Simulation summary

amorphous InGaZnO4, In atom (with a share of the trapped electrons; neighbours O at 2.13, 2.20, 2.29 and 2.33 Å; nearest metal Zn at 2.66 Å; 1.62 Å from the defect) at an O vacancy (charge 0; the missing O was bonded to 1 In, 2 Ga and 1 Zn; nearest metals In at 1.6 Å, Zn at 2.0 Å, Ga at 2.3 Å, Ga at 2.5 Å and Ga at 2.8 Å) / r²SCAN (remark: such values missed their lab check, which had only other elements; a learned potential made the glass) / quadrupole coupling C_Q of ¹¹⁵In -140 MHz / field-gradient asymmetry η 0.54
aqueous reaction CH3C(O)OOH + SiF3(Si(SiH3)3) → CH3COOH + SiF3(OSi(SiH3)3), undissociated molecules at 1 mol/L in pure water, no explicit solvent / PBE0-D3(BJ)/SMD//B3LYP-D4 (remark: checked against only a few measurements) / Gibbs energy of reaction at 25 °C -475.6 kJ/mol